Pd16B3 (C2/c), interstitial O; r2SCAN; binding energy of one added O atom -0.84 eV; volume that one added O atom takes up 13.5 Å³; change of the cell's net moment with one O atom added 0.00 μB
Cu₃GaO₆ (C2/m); r2SCAN; magnetic moment 0.0 μB per atom
(111̄) Sc₅Te₈ surface (C2/m); r2SCAN; adsorption energy of whole NH3 in r2SCAN -1.19 eV
Zr4GeN2 (Cmcm), (131) surface; r2SCAN; surface energy 1.7 J/m²
Sc3Pt7Si4 (C2/m), (111) surface; r2SCAN; surface energy 1.5 J/m²
CaCd₂Sb₂ (P3̄m1); r2SCAN+rVV10; density 5.94 g/cm³; energy above competing phases -56 meV/atom; cohesive energy 2.67 eV/atom
La₂C (Fd3̄m); r2SCAN; formation energy -0.2 eV per atom
CeCo₂Ge₂ (I4/mmm), without spin polarization; r2SCAN; formation energy -0.5 eV per atom
ordered BeGe₀.₅Si₀.₅As₂ (I4̄), Se at the As position (Se_As); the study of a defect (r2SCAN, against HSE06's band edges); defect's formation energy in mid-gap, under the growth that favours it 1.13 eV
alpha-CsSO₂F; r2SCAN+rVV10; density 3.56 g/cm³; energy above competing phases 50 meV/atom; cohesive energy 4.03 eV/atom
AgNb3O8 (Ibam); r2SCAN; density 6.33 g/cm³; energy above competing phases 9 meV/atom; cohesive energy 6.29 eV/atom
Ra2Mg16Ga (R3m), compare: mixture; RPBE against the same mixture; energy in RPBE above the mixture of its competing phases 18 meV per atom
Zn2SnS4 (I-42m); G0W0 with the Wannier-Mott model (from r2SCAN) (remark: with the binding by the Wannier-Mott model); calculated optical gap by G0W0 and the Bethe-Salpeter equation 3.11 eV; energy of the lowest direct exciton by G0W0 and the Bethe-Salpeter equation 3.11 eV
Cu₂HgSnSe₂S₂ (C2); HSE06; calculated band gap 0.5 eV
Sc3TeS (Pnma); r2SCAN; calculated band gap 0.0 eV
Ni₂FeSbO₆ (R3); r2SCAN+U; magnetic moment 0.5 μB per atom